Simulation summary

[PET-MAD-S 1.6 (machine-learned potential)] YScIn2N4 (Pmmm): wavenumber of the lowest-lying optical phonon at the Brillouin zone centre (negative if imaginary) = 113.9 1/cm
[PET-OMat-S (machine-learned potential)] C3Si2Ta (Cm): wavenumber of the lowest-lying optical phonon at the Brillouin zone centre (negative if imaginary) = -41.85 1/cm
[DFT-LDA] AsGa3P2 (P3m1): wavenumber of the lowest-lying optical phonon at the Brillouin zone centre (negative if imaginary) = 61.82 1/cm
[MACE-MPA-0+D3(BJ) (machine-learned potential)] ZrGeSi2O8 (C2): wavenumber of the lowest-lying optical phonon at the Brillouin zone centre (negative if imaginary) = 74.85 1/cm
[Stillinger-Weber (force field)] SSeTe2Zn4 (Pmm2): wavenumber of the lowest-lying optical phonon at the Brillouin zone centre (negative if imaginary) = 70.42 1/cm
[PET-OMAD-S+D3(BJ) (machine-learned potential)] Bi4SeTe2 (R-3m), uniaxial [1-100] strain of +1.6%: wavenumber of the lowest-lying optical phonon at the Brillouin zone centre (negative if imaginary) = 36.92 1/cm
[r²SCAN] hexagonal close-packed elemental lithium, sheared by +5.4% between the [11-20] and [1-100] axes: wavenumber of the lowest-lying optical phonon at the Brillouin zone centre (negative if imaginary) = 105.4 1/cm
[PBEsol+U] Li2MoO6Sn (R-3): wavenumber of the lowest-lying optical phonon at the Brillouin zone centre (negative if imaginary) = 157.1 1/cm
[GGA-PBEsol] InLiO (P4/mmm), +3% biaxial strain in the (110) plane: wavenumber of the lowest-lying optical phonon at the Brillouin zone centre (negative if imaginary) = 84.81 1/cm
[PET-OMat-S (machine-learned potential)] MoW (Cmmm), -2% isotropic strain within the (100) plane: wavenumber of the lowest-lying optical phonon at the Brillouin zone centre (negative if imaginary) = 138.0 1/cm
[PET-OMAD-S (machine-learned potential)] CuPt-ordered AlAs2Ga, uniaxial [0001] strain of +3.6%: wavenumber of the lowest-lying optical phonon at the Brillouin zone centre (negative if imaginary) = 63.77 1/cm
[GGA-PBEsol] zinc-blende InP (F-43m), -1% uniaxial strain along [111]: wavenumber of the lowest-lying optical phonon at the Brillouin zone centre (negative if imaginary) = 296.7 1/cm
[GGA-PBEsol] P4ScY3 (Pm-3m): wavenumber of the lowest-lying optical phonon at the Brillouin zone centre (negative if imaginary) = 115.2 1/cm
[CHGNet 0.3.0 (machine-learned potential)] CuPt-ordered GaInP2: wavenumber of the lowest-lying optical phonon at the Brillouin zone centre (negative if imaginary) = 48.30 1/cm
[GGA-PBEsol] N2SbTh2 (I4/mmm), -1% isotropic strain within the (001) plane: wavenumber of the lowest-lying optical phonon at the Brillouin zone centre (negative if imaginary) = 71.26 1/cm
[GGA-PBEsol] AlAsIn2N2 (P3m1): wavenumber of the lowest-lying optical phonon at the Brillouin zone centre (negative if imaginary) = 24.81 1/cm